First-principles data

The etch step (*Si)2SiF2 + Br2(g) → (*Si)SiBrF2 + *SiBr (Br2 breaking the Si-Si back bond; once the site has reacted with 1 F2) on Si(100)-(2×1), with one F on each dimer atom (1.18 nm² cell) was studied in r2SCAN+rVV10, where its length of the shorter of the two Si-Br bonds formed, in the product equals 2.23 Å and its newly formed Si-Br bond distance in the relaxed product, longer of two equals 2.31 Å.